- freestanding Hf0.5Zr0.5O2 membrane with (111) faces and 6 cation layers, derived from the polar oIII polymorph (Pca2_1), polar axis c, Hf and Zr in alternate planes, with 1 × (OH⁻ added on the positive face and H⁺ added on the negative face), doped with 2 Gd for Hf and 1 O vacancy per 45 Å² cell, dopants in the middle layers: one-shot HSE06 on r2SCAN+rVV10 orbitals and geometries (remark: not checked against measurements; the doped film is only metastable) E_sol vs. Gd2O3 (bixbyite, consumed) and HfO2 (monoclinic, released) 0.207 eV per Gd
- freestanding HfO2 membrane with (111) faces and 6 cation layers, derived from the polar oIII polymorph (Pca2_1), polar axis c, with 1 × (OH⁻ added on the positive face and H⁺ added on the negative face), doped with 2 Gd for Hf and 1 O vacancy per 45 Å² cell, dopants in the outermost cation layer at the polarization's negative face: PBEsol on r2SCAN+rVV10 geometries (remark: not checked against measurements; includes a lasting rearrangement of the host) E_sol vs. Gd2O3 (bixbyite, consumed) and HfO2 (monoclinic, released) -0.505 eV per Gd
- slab model of the monoclinic ZrO2 (-111) surface (P21/c, free-standing, 6 cation layers), with 2 H2O taken up on each face, doped with 2 Gd for Zr and 1 O vacancy per 44 Å² cell, dopants in the outermost cation layer: LDA on r2SCAN+rVV10 geometries (remark: not checked against measurements) E_sol vs. Gd2O3 (bixbyite, consumed) and ZrO2 (monoclinic, released) -0.293 eV per Gd